hydroxylated monoclinic HfO₂(001) surface (7.6 bridging OH/nm²), surface Hf atom (bonded to 6 O, and to Cl of the adsorbate; 1.1 Å below the adsorbate-free surface's top heavy atom) beside the adsorbed product of the step O-H* + Si2Cl6 → O-Si(SiCl3)Cl2* + HCl (SiCl3 = trichlorosilyl), surface coverage 0.95 nm⁻² by HSE06 ΔSCF on r2SCAN+rVV10 geometries (remark: its lab check passed, but had no case like this; the product may have lower forms; less sure for a transition metal in a compound) -> Hf 4f7/2 binding energy shift relative to the substrate peak -0.11 eV